Computed values

crystal	system	functional	remark	result
a shorted capacitor of polar (Pca21) HfO2 (001) between Ti-ended TiN(111) electrodes	8 cation planes thick, rock-salt TiN strained to fit the film, abrupt single-domain model, polarization counted from cubic fluorite, with 1/2 O removed and 1/2 F added for each outermost cation at its top interface, polarized toward the top interface	r²SCAN+rVV10	not checked against measurements	out-of-plane zero-field polarization of the structure at the film center, relative to cubic fluorite 53.1 μC/cm²; mid-film electric displacement 52.8 μC/cm²; strain normal to the interface at the film's mid-thickness, taking bulk with the same in-plane lattice as zero -0.1 %; mean out-of-plane polar shift between the cation and anion sublattices in the bulk 0.29 angstrom
ferroelectric o-phase (Pca21) Hf₀.₅Zr₀.₅O₂ (001) layer between two grounded N-terminated ZrN (111) contacts	d = 8 cation planes, ordered cation sublattice, B1-phase ZrN strained to be commensurate with the film, one domain, abrupt junctions, P referred to the cubic fluorite parent phase	r²SCAN+rVV10	not checked against measurements; the electrode is strained by up to 6.7%; an electrode reconstructed	out-of-plane zero-field polarization of the structure at the film center, relative to cubic fluorite 59.5 μC/cm²; mid-film electric displacement 60.8 μC/cm²; strain normal to the interface at the film's mid-thickness, taking bulk with the same in-plane lattice as zero -0.4 %
ferroelectric o-phase (Pca21) Hf₀.₅Zr₀.₅O₂ (001) layer between two grounded O-terminated RuO₂ (100) contacts	8 cation planes thick, ordered alloy, rutile RuO2 strained to fit the film, abrupt single-domain model, polarization counted from cubic fluorite, with 1/2 O added for each outermost cation at its top interface, polarized away from the top interface	r²SCAN+rVV10	not checked against measurements; the film became distorted at an interface	out-of-plane zero-field polarization of the structure at the film center, relative to cubic fluorite 30.4 μC/cm²; strain normal to the interface at the film's mid-thickness, taking bulk with the same in-plane lattice as zero 0.6 %; mean out-of-plane polar shift between the cation and anion sublattices in the bulk 0.29 angstrom
wurtzite-type Al₀.₈₆Sc₀.₁₄N(0001) capacitor with Nb-terminated NbN(111) electrodes at zero bias	single-domain film of 8 cation layers, zigzag-chain ordering of the minority cation, abrupt interfaces, rocksalt NbN coherently strained to the film	r²SCAN+rVV10	not checked against measurements	out-of-plane zero-field polarization of the structure at the film center, relative to the layered hexagonal phase 127.4 μC/cm²; mid-film electric displacement 130.1 μC/cm²; strain normal to the interface at the film's mid-thickness, taking bulk with the same in-plane lattice as zero 0.4 %; mean out-of-plane polar shift between the cation and anion sublattices in the bulk 0.56 angstrom